Computed values

Within DFT-PBEsol, LiCl (P63mc) (+4.5% shear strain between [0001] and [11-20]) is found to have an E(ε) − E(0) of 1.049 meV/atom and a stress in shear of 0.370 GPa.